DFT results

We ran r²SCAN+rVV10 on a surface Ti atom (bonded to 6 Si, and to O and C of the adsorbate; level with the adsorbate-free surface's top heavy atom) beside reacted CoCp(CO)2 (split into C5H5Co (on Si and Ti), CO (on Ti) and CO (on Si and Ti)) on bare, unpassivated (001) surface of the C54 polymorph of TiSi2 (0.64 nm⁻² coverage) (remark: the thin slab distorts; the surface is metastable, as it has a lower form; other products may be lower) and found that its smallest bond length d(Ti–Si) is 2.60 Å, its Ti-Si bond length (max) is 2.99 Å, its bond length between surface Ti and adsorbate O is 2.01 Å and its bond length between surface Ti and adsorbate C is 2.12 Å.